First-principles data

Crystal, Symmetry, System, Functional, Remark, Result
Zr6PdZn, I4/mmm, -, DFT (r2SCAN), -, shear modulus G 44 GPa; elastic modulus 117 GPa
rhombohedral Ge2MgNiO6, #146, "temperature: 300, grain: 50", DFT (r2SCAN), without scattering by spins, "max. principal κL (300 K, BTE, r2SCAN) 16.82 W/m-K; κL (avg., isotopically pure, 300 K, r2SCAN-BTE) 16.54 W/m-K; a-axis lattice thermal conductivity at 300 K (r2SCAN, phonon BTE) 16.82 W/m-K; κL along b at 300 K (r2SCAN, phonon BTE) 16.82 W/m-K; κph ∥ c (300 K, BTE, r2SCAN) 14.86 W/m-K"
rhombohedral Bi2HZr, #160, -, optB86b-vdW, -, atomic volume 22.3 Å³/atom
tetragonal CoFe6Ge, #123, -, DFT (r2SCAN), -, E_form -0.07 eV atom⁻¹
orthorhombic GaPtSc, #62, -, DFT (r2SCAN), -, magnetic moment per atom 0.00 Bohr magnetons per atom
AuAlTe2, I-42d, -, G₀W₀@r2SCAN (with r2SCAN's spin-orbit coupling added), -, calculated Eg^dir (G0W0+SOC) 1.20 eV; calculated G0W0+SOC direct–fundamental gap difference 0.00 eV
tetragonal CuGa5Se8, #111, -, hybrid DFT (HSE06), -, "κL along the highest-κL direction (BTE, HSE06, 300 K) 7.01 W/m-K"
tetragonal CoGe4Tc(101), #140, no spin, DFT (r2SCAN), -, surface energy γ 0.87 J/m^2
orthorhombic Au3LaSi2, #63, -, "r2SCAN, for the best-conducting or the mean polarisation", above a zero of ε1 at 1.70 eV that is too damped to count, ħω_p of the lowest plasmon (most conductive polarisation or polarisation average) 13.27 eV
rhombohedral gallium(II) sulfide, #166, -, r2SCAN+rVV10, -, shear modulus G 23 GPa; elastic modulus 57 GPa
tetragonal ordered ZnTe0.25Se0.75, #121, -, TASK, -, TASK-calculated energy separation between the lowest direct gap and the fundamental gap 0.00 eV
tetragonal HfMgN2, #141, -, DFT (r2SCAN), -, theoretical density 8.59 g cm⁻³; energy relative to competing phases -158 meV per atom; cohesive energy (E_coh) 6.09 eV atom⁻¹